Calculated properties

(BCl3)(BI2Cl) (Pm) was studied in r²SCAN+rVV10, where its hole effective mass mh* at 7° from the (001) normal equals 1.2 mₑ and its hole effective mass at 7 degrees from the crystallographic a direction equals 3.6 mₑ.

Within r2SCAN, monoclinic Hg₂CuTeO₆ (C2/m) is found to have an effective hole mass along a direction tilted 7° from the c axis of 1.4 mₑ, a m*h,b of 1.7 mₑ and a mh at 7° to the (100) plane normal of 15 mₑ.

Within r2SCAN, VBO4 (I-4) is found to have a hole effective mass mh* in the (001) plane of 3.0 mₑ and a hole effective mass along the c axis of 5.1 mₑ.

orthorhombic BiY₂SbO₈ (Cmmm) was studied in r2SCAN, where its hole eff. mass (a direction) equals 2.1 mₑ, its m*h,b equals 2.3 mₑ and its hole effective mass along the c axis equals 2.5 mₑ.

Within r2SCAN, rhombohedral Cs₃B₁₂H₁₂Br (R3̄m) is found to have a hole effective mass mh* in the (001) plane of 2.5 mₑ and a hole effective mass along the c axis of 3.0 mₑ.

Rb5Au3O2 (Pbam) was studied in r²SCAN+rVV10, where its hole effective mass along the c axis equals 2.5 mₑ, its hole eff. mass (a direction) equals 4.0 mₑ and its m*h,b equals 15 mₑ.

Within r²SCAN+U, triclinic sodium uranium chloride Na₃UCl₇ (P1) is found to have a hole effective mass mh* at 17° to the [11̄1] axis of 21 mₑ and a hole effective mass at 20° from the normal to the ac plane of 41 mₑ.

FrOH·H2O (Amm2) was studied in r2SCAN, where its hole eff. mass (a direction) equals 2.6 mₑ, its m*h,b equals 3.4 mₑ and its hole effective mass along the c axis equals 3.5 mₑ.